Computed values

rev-vdW-DF2 predicts that a neutral Ga-on-Mo antisite defect in HfMoGa₆ (P4/mmm) (32-atom cell, from the pure elements) (remark: doubtful: it includes the strain energy of another functional's geometry) has a formation energy of 1.2 eV.
HSE06 gives a substitutional Ni impurity at the Mn site in A-site-ordered perovskite YMn₃Al₄O₁₂ (1 in 6) (remark: not the ground state) a theoretical HOMO-LUMO energy gap ΔEHL of 2.763 eV, a total magnetic moment per cell of 21 μ_B and a highest spin magnetic moment among all atomic sites of 3.827 μ_B.
HSE06 gives RuNi₈ (I4/mmm) a net magnetic moment μ of 1.0 μB per atom.
GGA-PBEsol predicts that the (0001) surface of BaMg3 (P63/mmc) (5.4 Å film) has a surface energy σ of 0.5 J m-2.
r2SCAN+D3(BJ)-ATM predicts that Ti₂Pt₉Ge (P4/mmm) has a near-Fermi-level density of states (DOS, window half-width ≈ 0.4 eV) of 0.499 states/eV per atom.
r²SCAN predicts that Ag₂GeSbS₄ (Pmn2₁) has a near-Fermi-level density of states (DOS, window half-width ≈ 0.4 eV) of 0.115 states/eV per atom.
GGA-PBEsol predicts that the (110) face of Nb₅Mo₃ (P4/mmm) (6.8 Å film) has a workfunction of 4.6 eV.
LDA predicts that a substitutional Pt impurity at the Pd site in Mg₂YPd (Cmcm) (1 in 6) has a near-Fermi-level density of states (DOS, window half-width ≈ 0.4 eV) of 0.578 states/eV per atom.
LDA predicts that a neutral Sn vacancy defect in MgSc₂SnN₄ (Pmm2) (32-atom cell) (remark: doubtful: the moment doesn't fit the electron count, so bands are partly filled on this k-mesh) has a total magnetic moment per cell of 3.47 μ_B and a highest spin magnetic moment among all atomic sites of 1.255 μ_B.
HSE03 gives a neutral Ti vacancy (site 3 of 3) in Ti3Pd4Al (Pmma) (32-atom cell) a near-Fermi-level density of states (DOS, window half-width ≈ 0.4 eV) of 0.495 states/eV per atom, a spin polarization near the Fermi level of 24.76 %, a total magnetic moment per cell of 9.903 μ_B and a highest spin magnetic moment among all atomic sites of 1.056 μ_B.
r²SCAN predicts that the (10-10) face of D019 Fe₃Ga (P6₃/mmc) (8.8 Å film) (remark: doubtful: it includes the strain energy of another functional's geometry) has a surface energy σ of 1.8 J m-2.
r2SCAN+rVV10 gives a substitutional Se impurity at the Te site in 2H-MoTe₂ (P6₃/mmc) (6.25% Se) an a of 3.526 angstrom, a lattice constant c of 14.15 angstrom, a mean dopant–neighbour distance over the 3 closest atoms of 2.548 angstrom and an atomic volume change ΔΩ/Ω0 of -1.101 %.
GGA-PBEsol predicts that Cu₂InSe₂S (Cc) has a mean atomic volume of 21 A^3/atom.
LDA predicts that a two-dimensional crystal of MoSeTe (P6₃mc) (4 layers) (remark: doubtful) has a workfunction of 5.7 eV.
r²SCAN gives the (10-10) face of Sc₂ZrO (P6₃/mmc) (8.2 Å film) a mean nearest-neighbour distance of 2.372 angstrom, a height difference between the highest and lowest nuclei in the film of 7.311 angstrom and a min. internuclear distance of 2.139 angstrom.
WC gives a two-dimensional crystal of BiSF (P3m1) (1 layer) a theoretical lowest direct band-gap energy E_dir of 2.126 eV.
r²SCAN predicts that the (110) surface of LaSc2Al3 (P4/mmm) (12.2 Å film) has a surface energy σ of 1.2 J m-2.
HSE06 predicts that a neutral Cu-on-Pt antisite defect in PtAu₂Cu₃ (C2/m) (36-atom cell) has a near-Fermi-level density of states (DOS, window half-width ≈ 0.4 eV) of 0.204 states/eV per atom.
MS0 gives a substitutional Sn impurity at the Pt site in α-Pt₂Si (1 in 16) a near-Fermi-level density of states (DOS, window half-width ≈ 0.4 eV) of 0.331 states/eV per atom.
HSE06 gives a substitutional Bi impurity at the Ca site in infinite-layer CaCuO₂ (1 in 8) a near-Fermi-level density of states (DOS, window half-width ≈ 0.4 eV) of 0.128 states/eV per atom.
HSE06 gives the (110) face of Mg₂Nb₂O₇ (C2/m) (5.2 Å film) an electron affinity of 3.0 eV.
HSE06 gives a substitutional Pt impurity at the Mg site in MgCN₂ (R-3m) (1 in 16) a theoretical largest spacing between adjacent energy levels near the Fermi level of 3.132 eV and a theoretical HOMO-LUMO energy gap ΔEHL of 3.132 eV.
OFR2 gives the neutral Zr self-interstitial in Zr₃Ti₄As₄ (Immm) (33-atom cell) a near-Fermi-level density of states (DOS, window half-width ≈ 0.4 eV) of 0.607 states/eV per atom.
HSE12s predicts that a two-dimensional crystal of Mg₂Al₂Se₅ (P-3m1) (2 layers) has a theoretical lowest direct band-gap energy E_dir of 2.311 eV.